hydroxylated monoclinic HfO2(-111), with 2.3 terminal OH and 2.3 bridging OH per nm², reaction (O)2Hf(C5H5)(NMe2)* + H2O → (O)2Hf(C5H5)(OH)* + HNMe2 (co-reactant's ligand exchange; following O-H* + HfCp(NMe2)3 → O-Hf(C5H5)(NMe2)2* + HNMe2 and then O-H* + O-Hf(C5H5)(NMe2)2* → (O)2Hf(C5H5)(NMe2)* + HNMe2; the grafted Hf is bonded to three O of the surface), 1.31 nm² cell by transition-state theory on HSE06-D3(BJ)//r2SCAN+rVV10 (remark: r2SCAN+rVV10 missed its lab check on barriers; the barrier may be largely the molecule's release from another site) → log10 of the rate in s⁻¹ per unoccupied site for gas-phase reactant at 1 Torr crossing the barrier at 300 °C 4.2, log10 of the rate in s⁻¹ per unoccupied site for gas-phase reactant at 1 Torr crossing the barrier at 400 °C 3.9, log10[k(100 °C)/s⁻¹], starting from the adsorbed state 0.9, log10[k(200 °C)/s⁻¹], starting from the adsorbed state 3.5, log10[k(300 °C)/s⁻¹], starting from the adsorbed state 5.2, log10[k(400 °C)/s⁻¹], starting from the adsorbed state 6.4
gaseous Mo(NtBu)2H2, name: bis(tert-butylimido)dihydridomolybdenum by binary-encounter-Bethe (BEB) theory on Hartree-Fock orbitals with an ωB97M-V threshold (remark: not checked against measurements; Hartree-Fock's electronic state may differ from DFT's) → electron-impact total ionization cross section (TICS) at 10 eV 0.183 Å², electron-impact total ionization cross section (TICS) at 12 eV 0.820 Å², electron-impact total ionization cross section (TICS) at 15 eV 3.15 Å², electron-impact total ionization cross section (TICS) at 20 eV 9.65 Å², electron-impact total ionization cross section (TICS) at 30 eV 19.3 Å², electron-impact total ionization cross section (TICS) at 50 eV 27.5 Å²
cod adsorbed on Pt(111), cod: 1,5-cyclooctadiene by rev-vdW-DF2 (remark: this method missed its lab check) → E_ads (negative if bound) -2.21 eV, formation energy with CH4(g) and H2(g) as reference states 5.98 eV
excess nitrogen atom in a-W2N, mean over cells, without zero-point energy by PBEsol on rescaled r2SCAN geometries (remark: not checked against measurements; the glass itself settled at a site, which makes this unsure; a learned potential made the glass) → solution energy E_sol at the lowest-energy site (per atom, referenced to N2 gas) -1.68 eV
helium–gold neutral-atom pair in isolation, lowest electronic state found, relative to the separate atoms by scalar-relativistic LDA (remark: not checked against measurements) → interaction energy at a separation of 0.35 Å 716.3 eV, interaction energy at a separation of 0.4 Å 504.8 eV, interaction energy at a separation of 0.45 Å 362.2 eV, interaction energy at a separation of 0.5 Å 264.1 eV, interaction energy at a separation of 0.6 Å 146.6 eV, interaction energy at a separation of 0.7 Å 85.13 eV
non-crystalline Ga2O3, reaction Ga-O + H2O → Ga-OH + H-O of one molecule with one Ga-O bond, at one 1.93 Å bond picked for a low transition state, with the attacked Ga bonded to 4 O, and the leaving O to 3 Ga at angles of 93° and 137° to the bond by r2SCAN+rVV10 (remark: this method missed its lab check on reaction energies; a learned potential made the glass; other bonds change too; the search is unsure in glasses with a metal; the molecule falls apart with no barrier) → reaction energy relative to the gas-phase molecule and the pristine glass (negative = exothermic) -1.03 eV
amorphous InGaZnO4 (a-InGaZnO4), Zn atom (neighbours O at 1.92, 1.93 and 2.01 Å; H at 1.66 Å; nearest metal Zn at 2.93 Å; 1.66 Å from the defect) at interstitial H (charge -1; as H on metal; nearest metals Zn at 1.7 Å, Zn at 1.7 Å, Ga at 2.8 Å, Zn at 3.4 Å and Ga at 3.5 Å) by r2SCAN ΔSCF (remark: not checked against measurements; a learned potential made the glass; usually not the lowest form at this charge; includes a lasting rearrangement of the glass; without the cell's charged background, about 0.2 eV higher per unit of positive charge) → Zn 2p BE shift vs. mean Zn BE of the defect-free film -0.27 eV
SiO2 on fully strained Si0.5Ge0.5(001) (a_∥ = a_Si), Si dangling bond (backed by two Si and one Ge, a centre of the Pb family) near the interface, 0.9 Å into the Si0.5Ge0.5 from interface 1 by HSE06 hybrid DFT (remark: one site in one model) → net spin moment, q = -1 0.00 Bohr magnetons, minimum bond length at the Si atom (Si–Si bond), charge state -1 2.309 Å, IAO atomic charge of Si for the defect in charge state -1 -0.28 e